Computed values

Within HSE06 hybrid DFT, a missing Zn atom complexed with Al substituting for Ga in InGaZnO4 (space group P2/m, monoclinic) (Ga and Zn ordered in rows, charge -1, spin 1/2, about C1 symmetry, nucleus: Al with 5 O at 1.81 to 1.99 Å, part of the defect, 3.98 Å from the atom with the most spin) (remark: this charge is never the stable one; the isotropic part lacks core polarization) is found to have an aluminum-27 A-tensor principal value closest to zero of 0.33 MHz, a ²⁷Al principal hyperfine constant Aii (middle in magnitude) of -0.44 MHz and a principal ²⁷Al hyperfine coupling of largest magnitude of -0.52 MHz.
RuO4 adsorbed on a full inhibitor layer of trimethoxy(propyl)silane (bound by Si(nPr)(OMe)3 + H* → SiC5H13O2* + CH4O; 2.8 per nm²) on a-SiO2 (4.1 OH/nm²) (surface cell area 1.45 nm², p = 10 Pa) was studied in transition-state theory on rev-vdW-DF2//r²SCAN+rVV10 (remark: not checked against measurements; one patch of a glass that a learned potential made; the slab has a lower form; with estimated vibrations), where its log10 of the equilibrium fractional coverage by the intact molecule at 250 °C, ignoring reactions equals -9.3.
Within HSE06-D3(BJ)//r²SCAN+rVV10, the etch step (*Si)2(*SiCl)SiCl → (*Si)2SiCl2 + *Si (Cl moving from its neighbour; once the site has reacted with 1 Cl2) on bare Si(100), with buckled dimers (p(2×2)) (1.18 nm² cell) (remark: r2SCAN+rVV10 missed its lab check on barriers) is found to have an activation barrier of 1.83 eV.
a freestanding (101)-oriented nonpolar Pbcn HfO2 thin film with a thickness of 3 cation layers (Miller indices referred to a 4.9 × 5.7 × 5.2 Å cell, clean surface) was studied in r²SCAN+rVV10 (remark: not checked against measurements; the film left that phase as it relaxed, and what it became depends on the search), where its mean cation Bader charge QB in cation layer 1 from the surface, averaged over the upper and lower faces equals 2.59 e and its mean cation Bader charge QB in cation layer 2 from the surface, averaged over the upper and lower faces equals 2.62 e.